tetragonal AgCeCuGe2 (I-4m2), (100) facet, t_film = 4.2 Å; GGA-PBEsol; total magnetic moment per atom 0.15 Bohr magnetons per atom
trigonal Al2CNTi4 (P-3m1), neutral Al-site vacancy, 32-atom host supercell, chemical potentials taken from the elemental phases; PET-OMat-S (machine-learned potential); ΔEf 2.65 eV
diamond cubic Si (Fd-3m), (001) surface, 10.9 Å film, hydrogen-capped; HSE06@PBE; ionization energy 5.36 eV
trigonal Ge2Si (P3m1), Ga-for-Si substitution (site 3 of 4), site fraction 1/12; GGA-PBE; computed widest band gap in the vicinity of the Fermi level 0.228 eV; computed E_LUMO − E_HOMO 0.000 eV
Cu3Au-type Pd3Sn; GGA-PBE; lattice parameter along the a axis 4.039 Å; theoretical density 11.04 g/cm3; mean nearest-neighbour (NN) spacing 2.856 Å; minimum atomic pair distance r_min 2.856 Å; vs experiment: a = 3.968 Å (297 K, X-ray diffraction)
tetragonal S3W (P4/ncc), 2D slab, 1 ML; r²SCAN; conduction band minimum below the vacuum level 4.67 eV
corundum-type Ga2O3; MACE-MPA-0 (machine-learned potential); formation energy per atom -1.99 eV atom⁻¹; vs experiment: Ga2O3 (C2/m): formation enthalpy = -1080 kJ/mol (298 K)
orthorhombic NNaO2 (Imm2), W-for-Na substitution, site fraction 1/8; r²SCAN; total spin moment per cell 1 μ_B; highest spin moment of any atom 0.125 μ_B